DFT results

We ran r2SCAN+rVV10 shifted to the HSE06 gap on KCrP₂Se₃S₄ (C2) and found that its refractive index extrapolated to infinite wavelength is 2.40, its ε_inf is 5.77, its n(589 nm) is 2.59, its birefringence in the long-wavelength limit is 0.215, its Δn(589 nm) is 0.305 and its photon energy hν at the 1 per micron onset of direct absorption is 2.74 eV.

When LiPbPO4 (Pna21) is calculated with DFT (r2SCAN), the stiffness coefficient c11 is 71.1 GPa, the stiffness coefficient c12 is 31.3 GPa, the stiffness coefficient c13 is 27.4 GPa, the stiffness coefficient c22 is 94.5 GPa, the stiffness coefficient c23 is 39.7 GPa and the stiffness coefficient c33 is 96.8 GPa.

We ran DFT (r2SCAN) on ScHf3Zr3 (P63/m) and found that its Sc 3d projected DOS at the Fermi level (states/eV per Sc atom) is 0.42, its Hf 5d projected DOS at the Fermi level (states/eV per Hf atom) is 0.48 and its Zr 4d projected DOS at the Fermi level (states/eV per Zr atom) is 0.65.

We ran DFT (r2SCAN) on Ca₂Zn₄Ga₃Al (P4̄m2) and found that its modulus of rigidity (G) is 36.4 GPa, its Young modulus is 92.4 GPa, its negative ratio of transverse to axial strain is 0.27, its density is 5.11 g/cm^3, its K is 65.6 GPa and its A^U is 0.47.

When Ba₂Pd₄Zn₃In (P4̄m2) is calculated with DFT (r2SCAN), the ρλ product along the least favorable axis is 32.5 ×10⁻¹⁶ Ω m².

When C₂₈H₂₈O₂P₂ (P1̄) is calculated with r2SCAN with spin–orbit coupling, the SOC-induced valence-band spin splitting is 0.00 meV, the valence-band spin-splitting strength α_v is 0.00 eV Å, the spin-splitting energy ΔE (CB) is 0.00 meV and the coefficient α of the linear-in-k spin splitting in the conduction band is 0.00 eV Å.

When CaMg₁₄Hf (P4/mmm) is calculated with DFT (r2SCAN), the ⟨ε_2^inter⟩ (800–2500 nm) is 66.

When TiTaAlC (P6̄m2) is calculated with DFT (r2SCAN), the bandgap calculated with spin–orbit coupling (SOC) is 0.00 eV.

When MgCuZn₄ (Pmma) is calculated with DFT (r2SCAN), the g(E_F) is 0.25 per eV per atom.

We ran r2SCAN+rVV10 on HfZrBiSb (P3̄m1) and found that its avg. Bader charge (Hf) is 1.45 e, its avg. Bader charge (Zr) is 1.42 e, its avg. Bader charge (Bi) is -1.25 e and its avg. Bader charge (Sb) is -1.62 e.

We ran r2SCAN+U on NiPd2F8 (C2/m) and found that its per-atom electron population of the occupied Ni(3d) states is 8.1, its occupied Ni 3d band centre relative to the VBM is -1.91 eV, its per-atom electron population of the occupied Pd(4d) states is 7.9, its occupied Pd 4d band centre relative to the VBM is -2.49 eV, its per-atom electron population of the occupied F(2p) states is 5.6 and its occupied F 2p band centre relative to the VBM is -3.30 eV.

When Ag₂AuPSe₄ (I4̄) is calculated with r2SCAN+rVV10, the m* of holes parallel to the (001) plane is 0.67 mₑ and the hole effective mass along the c axis is 1.3 mₑ.